Computed values

According to HSE06, Cr3MnO8 (Cm, no. 8) has a computed VBM–CBM gap of 0.64 eV.